Calculated properties

With DFT-r2SCAN, we obtain for Y5CuZn4 (P4/mmm) a volume of 22.3 Å^3/atom.
Calculations on LaNi5Sn (P63/mmc) with DFT-r2SCAN yield a volume of 14.8 Å^3/atom.